| crystal | case | method | remark | binding energy (positive if bound) relative to interstitial H 4.9 Å into the amorphous SiO2 (Fermi level at mid-gap of 3C-SiC) [eV] | binding energy (positive if bound) relative to interstitial H 4.9 Å into the amorphous SiO2 (Fermi level at the CBM of 3C-SiC) [eV] |
|---|---|---|---|---|---|
| O dangling bond (backed by one Si) with added H near the interface of SiO2 on 3C-SiC(001) | 3.6 Å from interface 1 on the amorphous SiO2 side | r²SCAN | one site in one model; its depth differs with its charge; a lower structure may be missing; the same calculation in HSE06 missed its lab check | 3.94 | 3.94 |